r2SCAN+U predicts that orthorhombic B1 Nb1 Ni2 O6 in Pnma has a shear modulus of 91 GPa and a Young's modulus E of 235 GPa.